{"formula": "Mo(110) clean surface", "case": "reaction F* + H* → HF (ligand's removal by adsorbed hydrogen; following HF → F* + H*), surface cell area 1.12 nm²", "xc": "RPBE//r²SCAN+rVV10", "remark": "not checked against measurements", "activation barrier [eV]": 1.62, "reverse barrier (from the adsorbed products) [eV]": 0.16, "overall barrier (largest rise from any state to a later one, desorption included) [eV]": 1.62}
{"formula": "reactant complex of the gas-phase reaction Ru(C2H5)Cp(CO)2 + Si(O)(OSiH3)3 → Ru(CH3CH)Cp(CO)2 + Si(OH)(OSiH3)3", "case": "doublet; second reactant: a molecular model of a non-bridging oxygen, which is an Si-O radical; surface modeled: silica", "xc": "PBE0-D3(BJ)//ωB97X-D3(BJ)", "remark": "not checked against measurements", "enthalpy at 298 K relative to the separated reactants [kJ/mol]": -102.2}
{"formula": "acid dissociation [Co(C6H5N3)(H2O)5]²⁺ ⇌ [Co(C6H4N3)(H2O)5]⁺ + H⁺ in water", "case": "ligand, in any protonation state: benzotriazole", "xc": "PBE0-D3(BJ)/SMD//B3LYP-D4 with 12 explicit outer waters", "remark": "the same calculation in ωB97M-V/SMD missed its lab check; the method's mean absolute error on like measurements is 2.2 log units", "pKa at 25 °C": 3.5}
{"formula": "non-crystalline In-Zn oxide of metal composition In:Zn = 5:1", "case": "In atom (neighbours O at 2.05, 2.07, 2.09 and 2.11 Å; H at 1.93 Å; nearest metal Zn at 3.11 Å; 1.93 Å from the defect) at interstitial H (charge -1; as H on metal; nearest metals In at 1.9 Å, In at 2.3 Å, Zn at 2.6 Å, Zn at 2.9 Å and In at 3.2 Å)", "xc": "LAK on r²SCAN geometries", "remark": "such values missed their lab check, which had only other elements; a learned potential made the glass; usually not the lowest form at this charge", "quadrupole coupling C_Q of ¹¹⁵In [MHz]": 211, "field-gradient asymmetry η": 0.36}
{"formula": "the gas-phase reaction RhCp(C2H4)2 + NH3 → Rh(NH2)(C2H4)2 + CpH", "xc": "r²SCAN-D4//PBE0-D3(BJ)", "remark": "not checked against measurements; the saddle lies below the separated products; the barrier from the reactants' complex may be much higher", "activation enthalpy at 298 K (one step, from separated reactants) [kJ/mol]": 140.2}
{"formula": "H-decorated (10-12)[1-210] symmetric tilt grain boundary in hcp Ru", "case": "interstitial segregant, 1.46 atoms/nm² of boundary", "xc": "r²SCAN", "shortest H-Ru distance [Å]": 1.91, "Bader charge of the H solute [e]": -0.23, "expansion normal to the boundary, relative to the clean one [Å]": 0.02}
{"formula": "β-Ga2O3:Zr (C2/m) with [Zr] = 3.2×10²¹ cm⁻³ (8.33% of the Ga sites)", "case": "periodic neutral impurity centers, 6 O in the first coordination shell, pristine r2SCAN lattice vectors, non-SOC calculation", "xc": "LAK on r²SCAN geometries", "remark": "not checked against measurements", "dopant scattering potential for electrons (rms matrix element times cell volume, between states 0.87 Å⁻¹ apart and 1.74 eV from the band edge) [eV Å³]": 23}
{"formula": "hcp Co", "sg": "P63/mmc", "case": "diffusion of cobalt-site niobium via cobalt vacancies, path: the lowest for long-range travel", "xc": "PBEsol", "remark": "a rival form or path lies close; the same calculation in RPBE missed its lab check", "migration volume (positive if pressure raises the barrier) [Å³]": 2.2, "slope of the migration barrier with tensile biaxial strain in the (001) plane [meV/%]": -23, "slope of the migration barrier with tensile strain under uniaxial stress along [100] (minimum over orientations) [meV/%]": -53, "slope of the migration barrier with tensile strain under uniaxial stress along [100] (maximum over orientations) [meV/%]": 57}
{"formula": "gas-phase reaction ZnH(vinyl) → ZnH2 + C2H2", "xc": "CCSD(T)//PBE0-D3(BJ)", "remark": "not checked against measurements", "activation enthalpy at 298 K (one step) [kJ/mol]": 228.2}
{"formula": "borophosphosilicate glass (BPSG) with 3 B and 2 P atoms per 14 Si atoms (Si28B6P4O75 cell)", "case": "reaction B-O + H2O → B-OH + H-O of one molecule with one B-O bond, lowest among the bonds of this kind examined", "xc": "PBE0-D3(BJ) on r²SCAN+rVV10 geometries", "remark": "the same calculation in r2SCAN+rVV10 missed its lab check on reaction energies; the glass is a bond-switching model", "reaction energy (from the free gas and the empty glass, negative if favourable) [eV]": -0.85}
{"formula": "Al(100) + 12.6 Cl/nm² (adsorbed on the bare surface)", "case": "reaction 1/2 Cl2(g) → Cl(surface), surface unit cell of 1.27 nm²", "xc": "rev-vdW-DF2//r²SCAN+rVV10", "remark": "r2SCAN+rVV10 missed its lab check; a rebuilt layer, which a real surface needn't reach", "mean reaction energy (from zero up to this coverage) [eV]": -2.23, "mean reaction energy (from 9.4 per nm² up to this coverage) [eV]": -2.23}
{"formula": "trigonal Ta2N (tantalum nitride)", "sg": "P-3m1", "case": "Cl randomly substituted for N, 6.1 defects per 100 lattice sites, i.e. 18% of the N sublattice, static lattice, directionally averaged", "xc": "r²SCAN + Kubo-Greenwood on PBEsol geometries", "remark": "not checked against measurements; many defects may have changed form on relaxing; not fully relaxed", "residual resistivity [μΩ cm]": 106, "residual resistivity per defect concentration [μΩ cm per % of sites]": 17}
{"formula": "antiparallel PtSe2 (top)/HfSe2 (bottom) bilayer during a lateral shift from AbC AcB to AbC BaC stacking", "case": "site letters run upward, cations lowercase and anions uppercase, layers constrained to equal in-plane lattice constants", "xc": "HSE06-D3(BJ) on r²SCAN+rVV10 geometries", "remark": "not checked against measurements", "change in the electrostatic potential step (vacuum above minus below) [mV]": -123.3, "switchable 2D polarization (half the magnitude of the change in the vertical dipole per area) [pC/m]": 0.546}
{"formula": "In-Ga-Zn oxide (amorphous, 10:1:1 metal atomic ratio)", "case": "O atom (bonded to 2 In and 1 Zn; 3.32 Å from the defect) at an O vacancy (charge +2; the missing O was bonded to 2 In and 1 Ga; nearest metals In at 2.0 Å, In at 2.2 Å, Ga at 2.3 Å, In at 3.6 Å and Zn at 3.8 Å)", "xc": "r²SCAN", "remark": "not checked against measurements; a learned potential made the glass; includes a lasting rearrangement of the glass; without the cell's charged background, about 0.2 eV higher per unit of positive charge; with the core hole its sign may differ", "initial-state O 1s binding-energy shift (relative to its element's mean in the defect-free film) [eV]": 0.05, "initial-state O 1s binding-energy shift (relative to the same atom without the defect) [eV]": 0.34}
{"formula": "W3O8", "sg": "Pbam", "xc": "optB88-vdW//rev-vdW-DF2", "remark": "not checked against measurements", "harmonic enthalpy of formation at 298 K (from solid W and O2 gas at 1 bar) [eV/atom]": -2.333}
{"formula": "amorphous TiO2 with 4.1 OH per 100 Å² of surface", "case": "reaction Ru(dmbd)(CO)3 → Ru(dmbd)(CO)2* + CO (Ru(dmbd)(CO)3 = tricarbonyl(2,3-dimethylbutadiene)ruthenium), 10 Pa gas pressure, 1.46 nm² cell", "xc": "transition-state theory on r²SCAN+rVV10", "remark": "this method missed its lab check on sticking probabilities; one patch of a glass that a learned potential made; with estimated vibrations", "Arrhenius activation energy of the reaction from the adsorbed state (250 °C) [eV]": 1.76, "log10 of the prefactor of the reaction from the adsorbed state in s⁻¹ (250 °C)": 13.2, "log10 of the rate constant of the reaction from the adsorbed state in s⁻¹ (250 °C)": -3.7, "log10 of the reverse rate constant in s⁻¹ (250 °C)": 8.5, "log10 of the reaction probability per collision (250 °C)": -13.3}